Calculated properties

HSE run on CGe₂ (space group I4₁/amd) finished: N(E) within ~0.4 eV of EF = 0.078 states/eV per atom
optB88-vdW run on BC₂LaY (space group I4mm) finished: N(E) within ~0.4 eV of EF = 0.302 states/eV per atom
OFR2 run on PRhTi (space group P31m), selenium atom occupying a phosphorus lattice site (SeP) (next to 6 Rh and 3 Ti), 1 in 9 finished: N(E) within ~0.4 eV of EF = 0.620 states/eV per atom
r²SCAN run on Zr3Pd2In (space group P4/mmm), Cd substituting for In, 1 in 4 finished: N(E) within ~0.4 eV of EF = 0.887 states/eV per atom
rev-vdW-DF2 run on mitrofanovite Pt3Te4 (space group R-3m), I substituting for Te (site 2 of 2), 1 in 16 finished: N(E) within ~0.4 eV of EF = 0.349 states/eV per atom
HSE06+D3(BJ) run on In₂SSb₂Te₅ (space group Cm) finished: N(E) within ~0.4 eV of EF = 0.097 states/eV per atom, ΔE_mix vs. P3m1 InSbS₃ and P3m1 InSbTe₃ = 6.773 meV atom⁻¹
MS0 run on Mo₂S₈SnW (space group P3m1) finished: N(E) within ~0.4 eV of EF = 0.050 states/eV per atom
GGA-PBEsol run on AgBa₅ (space group P4/mmm), platinum atom occupying a silver lattice site (PtAg), 1 in 4 finished: N(E) within ~0.4 eV of EF = 1.345 states/eV per atom
HSEsol run on Ge₂Hf₃ (space group P4/mbm), rhodium atom occupying a germanium lattice site (RhGe), 1 in 12 finished: N(E) within ~0.4 eV of EF = 0.526 states/eV per atom
GGA-PBEsol run on Ba₂P₂Sc (space group C2/c), neutral phosphorus vacancy (VP), 30-atom cell finished: N(E) within ~0.4 eV of EF = 0.686 states/eV per atom
GGA-PBEsol run on Ni₆Rh₃TaV₂ (space group C2/m) finished: N(E) within ~0.4 eV of EF = 0.921 states/eV per atom, G_Hill = 125.2 GPa, Hill Young's modulus EH = 322.8 GPa, maximum zone-centre phonon frequency ω_max of the modelled cell = 273.0 cm^-1, ΔE_mix vs. P4/mmm VRhNi₂ and P4/mmm TaRhNi₂ = 9.672 meV atom⁻¹, VRH Poisson's ratio = 0.289
GGA-PBEsol run on Hf₂N₇NbTi₄ (space group I4mm) finished: N(E) within ~0.4 eV of EF = 0.409 states/eV per atom
GGA-PBEsol run on CoRh₇ (space group Fm3̄m) (remark: not the ground state) finished: N(E) within ~0.4 eV of EF = 1.369 states/eV per atom, near-EF spin polarization = 1.07 %, highest spin magnetic moment among all atomic sites = 1.867 μB
HISS run on C₂Nb₂Ta (space group R3̄m), scandium atom occupying a niobium lattice site (ScNb), 1 in 14 finished: N(E) within ~0.4 eV of EF = 0.252 states/eV per atom
HSE run on Co₂Ga₂Ge (space group P3̄m1), thallium atom occupying a gallium lattice site (TlGa), 1 in 12 finished: N(E) within ~0.4 eV of EF = 0.453 states/eV per atom
GGA-PBEsol run on CGe₂La₂Ru₂ (space group C2/m), sulfur atom occupying a carbon lattice site (SC), 1 in 4 finished: N(E) within ~0.4 eV of EF = 0.554 states/eV per atom
r²SCAN run on ordered Sn₀.₄Ge₀.₆ (space group C2/m), boron atom occupying a germanium lattice site (BGe) (site 2 of 3), 1 in 18 finished: N(E) within ~0.4 eV of EF = 0.120 states/eV per atom
r2SCAN+SOC run on Hf2Ti6C5 (space group Cm), neutral Ti-on-Hf antisite (4-fold site), 26-atom cell finished: N(E) within ~0.4 eV of EF = 0.469 states/eV per atom
r²SCAN run on Fe₂Mg (space group Fd3̄m) finished: N(E) within ~0.4 eV of EF = 0.769 states/eV per atom, near-EF spin polarization = -53.84 %, highest spin magnetic moment among all atomic sites = 2.746 μB
GGA-PBEsol run on Ni₂Si₃V (space group P4̄m2) finished: N(E) within ~0.4 eV of EF = 0.655 states/eV per atom
GGA-PBEsol run on AgIrSc₂ (space group P4/mmm), ruthenium atom occupying an iridium lattice site (RuIr), 1 in 8 finished: N(E) within ~0.4 eV of EF = 0.612 states/eV per atom
LDA run on PdScSi (space group P31m) finished: N(E) within ~0.4 eV of EF = 0.548 states/eV per atom
HSE run on C₂Hf₃N₃Zr₂ (space group Cm), neutral zirconium vacancy (VZr) (next to 3 C and 3 N), 30-atom cell finished: N(E) within ~0.4 eV of EF = 0.176 states/eV per atom
GGA-PBEsol run on Au₆PdSn (space group P6̄m2), neutral palladium on the gold site (PdAu) (site 2 of 2), 24-atom cell finished: N(E) within ~0.4 eV of EF = 0.356 states/eV per atom